Calculated properties

| Compound | Space group | Case | Method | Result |
|---|---|---|---|---|
| BaZnIn3 | I4mm | Hg substituting for Zn, 1 in 5 | MS-PBEl | density of states N(E) averaged over approximately E_F ± 0.4 eV 0.365 states/eV per atom |
| VIr3 | Pm-3m, #221 | point defect Cu_{Ir}, site fraction 1/24 | PBEsol | density of states N(E) averaged over approximately E_F ± 0.4 eV 0.722 states/eV per atom |
| SrAsP2 | Cm | - | PBEsol | density of states N(E) averaged over approximately E_F ± 0.4 eV 0.101 states/eV per atom; ΔE_mix vs. C2/m SrP3 and C2/m SrAs3 18.82 meV atom⁻¹ |
| Ti4FeRh | P4/mmm, #123 | - | PBEsol | density of states N(E) averaged over approximately E_F ± 0.4 eV 0.940 states/eV per atom |